r2SCAN molecular dynamics predicts that the recoil ejection of N from the surface of AlN(10-10) with one OH on each top Al and one H on each top N (primary knock-on atom N, 3.08 Å deeper than the outermost atom, 4 N–Al bonds to the slab, directed along the normal toward vacuum, 0.93 nm² cell, 0 K) (remark: not checked against measurements; it probably has to squeeze past another atom; from the kinematics of one elastic head-on hit from behind, so not a sputtering threshold) has a minimum He ion energy to give the threshold recoil of 27.3 eV, a minimum Ne ion energy to give the threshold recoil of 19.5 eV, a minimum Ar ion energy to give the threshold recoil of 24.5 eV, a minimum Kr ion energy to give the threshold recoil of 38.4 eV, a minimum Xe ion energy to give the threshold recoil of 54.1 eV and a minimum electron energy to give the threshold recoil of 109 keV.